formula, case, method, remark, result
dissociation of adsorbed CH₂NH into adsorbed CHNH and H on Mo(321), -, harmonic transition-state theory on rev-vdW-DF2, this method missed its lab check on barriers, "log10 k_f(200 °C) in s⁻¹ 9.5; log10 k_f(300 °C) in s⁻¹ 10.2; log10 k_f(400 °C) in s⁻¹ 10.7; lg(k_rev/s⁻¹) at 300 °C, site-normalised, unit coverages 5.1; log10 of the reactive sticking probability at 300 °C 0.0"
Ru(0001) surface with a 1/4 ML p(2×2) oxygen adlayer in hcp hollow sites, "Si atom (in C4H12N2Si; bonded to 2 N, and to O and Ru of the surface) of reacted SiH2(NMe2)2 (split into C4H12N2Si (on O and Ru) and 2 × H (on Ru)), coverage 0.99 × 10¹⁴ cm⁻²", r2SCAN+rVV10, other products may be lower, minimum Si–N bond length 1.71 Å; maximum Si–N bond length 1.83 Å; distance from adsorbate Si to the bonded surface O atom 1.62 Å; distance from adsorbate Si to the bonded surface Ru atom 2.45 Å; height above the topmost non-hydrogen atom of the adsorbate-free surface 1.0 Å